| Formula | Space group | Case | Theory | Remark | Result |
|---|---|---|---|---|---|
| Ag2Al | Cmmm | +1% uniaxial strain along [010] | EAM (force field) | doubtful: it relaxed to a cell whose proportions differ from the given one's by over 8% | energy relative to the unstrained cell 0.275 meV/atom; uniaxial stress, positive in tension 0.522 GPa |
| InCsI3 | R-3, no. 148 | -0.75% biaxial strain in the (0001) plane | DFT-PBEsol | - | energy relative to the unstrained cell 0.457 meV/atom; mean in-plane stress, positive in tension -0.198 GPa |
| TiAu4 | I4/m | +1.5% uniaxial strain along [110] | SevenNet-0 (machine-learned potential) | - | energy relative to the unstrained cell 0.372 meV/atom; uniaxial stress, positive in tension 0.456 GPa |
| RuCaBa2Se6 | I4/m, no. 87 | +2.4% biaxial strain in the (001) plane, other dimensions held | SevenNet-0 (machine-learned potential) | - | energy relative to the unstrained cell 11.11 meV/atom; mean in-plane stress, positive in tension 2.477 GPa |
| M-Nb2O5 | - | +2% uniaxial strain along [110] | CHGNet 0.3.0 (machine-learned potential) | - | energy relative to the unstrained cell 3.795 meV/atom; uniaxial stress, positive in tension 3.967 GPa |
| BaAl2O4 | P6322 | +1.2% uniaxial strain along [0001] | DFT-r2SCAN | - | energy relative to the unstrained cell 1.219 meV/atom; uniaxial stress, positive in tension 2.422 GPa |
| alpha-Ga4GeO8 | C2/m | -3% uniaxial strain along [010] | DFT-r2SCAN | - | energy relative to the unstrained cell 10.24 meV/atom; uniaxial stress, positive in tension -9.902 GPa |
| wurtzite AlN | P63mc | +2.25% shear strain between [11-20] and [1-100] | CHGNet 0.3.0 (machine-learned potential) | - | energy relative to the unstrained cell 1.146 meV/atom; shear stress 1.574 GPa |
| beta-PbO2 | P4_2/mnm, no. 136 | -0.5% biaxial strain in the (110) plane | MACE-MPA-0 (machine-learned potential) | - | energy relative to the unstrained cell 0.685 meV/atom; mean in-plane stress, positive in tension -1.506 GPa |
| C4Cl3CoO4Si | R3 | +1.5% uniaxial strain along [11-20] | rVV10 | - | energy relative to the unstrained cell 0.069 meV/atom; uniaxial stress, positive in tension 0.077 GPa |
| InAl2As3 | Cmc2_1, no. 36 | -0.75% uniaxial strain along [001] | DFT-r2SCAN | - | energy relative to the unstrained cell 0.574 meV/atom; uniaxial stress, positive in tension -1.001 GPa |
| Ga2ZnV | I-4m2, no. 119 | +2.4% uniaxial strain along [001] | PET-MAD-S 1.6 (machine-learned potential) | - | energy relative to the unstrained cell 5.034 meV/atom; uniaxial stress, positive in tension 4.527 GPa |